First-principles data

## Sr3LaMnCrO8 (Amm2)
r²SCAN + spin-orbit coupling results
orbital moments (spins along c, Mn): -0.012 μB
orbital moments (spins along b, Mn): -0.012 μB

## MoCrNi2 (P4/mmm, no. 123)
r²SCAN + spin-orbit coupling results
orbital moments (spins along c, Mo): -0.010 μB
orbital moments (spins along a, Mo): -0.001 μB
orbital moments (spins along a, Cr): -0.004 μB

## Ca2CrN2 (C2/m, no. 12)
r²SCAN + spin-orbit coupling results
orbital moments (spins along [−0.06 0 1], Cr): -0.011 μB

## MnMoF6 (R-3, no. 148)
r²SCAN + spin-orbit coupling results
orbital moments (spins along c, Mn): 0.003 μB
orbital moments (spins along a, Mn): 0.002 μB